Calculated properties

rocksalt magnesium monoxide, missing Mg atom neighboring a H interstitial defect ($\mathrm{v_{Mg}}$–$\mathrm{H_{i}}$), lowest-energy configuration for each charge state by HSEsol (remark: not checked against measurements) → relaxation volume ΔV$_{rel}$ of the 0 charge state 1.6 Å³
bixbyite diindium trioxide [Ia-3, no. 206], substitutional Mg impurity at the In site neighboring a missing O atom ($\mathrm{Mg_{In}}$–$\mathrm{v_{O}}$), lowest-energy configuration for each charge state by DD-r²SCAN (remark: not checked against measurements) → relaxation volume in charge state +1 with the Fermi level at the valence band maximum -1.9 Å³, defect relaxation volume in charge state +1 at E$_{F}$ = E$_{CBM}$ 3.8 Å³, biaxial strain coefficient of the defect formation energy ((001) plane, tensile positive), lowest value over all orientations, charge state +1, Fermi energy at the valence-band edge 19 meV/%, upper bound over defect orientations of the formation energy change per unit tensile biaxial strain in the (001) plane, charge +1, Fermi level at VBM 26 meV/%, strain derivative of the defect formation energy for uniaxial stress along [110] (tensile strain positive), charge state +1, E$_{F}$ at the VBM, minimum over defect orientations -20 meV/%, max. dE_f/dε over orientations (uniaxial stress ∥ [110], tensile ε > 0, q = +1, E$_{F}$ = E$_{VBM}$) 34 meV/%
tetragonal moly disilicide (MoSi$_{2}$) [I4/mmm, no. 139], substitutional Rh impurity at the Si site ($\mathrm{Rh_{Si}}$) by r2SCAN meta-GGA → ΔV$_{rel}$, 225-site supercell 5.3 Å³, separation between the defect atom and its nearest Si neighbour 2.46 Å, off-centre displacement of the Rh defect atom from its site 0.13 Å, Bader charge of the Rh defect atom -0.84 e
3C-carborundum, substitutional B impurity at the C site ($\mathrm{B_{C}}$), lowest-energy configuration for each charge state by r2SCAN meta-GGA (remark: not checked against measurements) → relaxation volume in charge state -1 with the Fermi level at the valence band maximum 5.3 Å³, defect relaxation volume in charge state -1 at E$_{F}$ = E$_{CBM}$ 5.8 Å³, dE_f/dε_∥ ((001) biaxial strain, tension positive, charge state -1, E$_{F}$ = E$_{VBM}$) -101 meV/%, rate of change of formation energy with axial tensile strain, stress applied along [110] only, charge -1, electron chemical potential at the valence band maximum -54 meV/%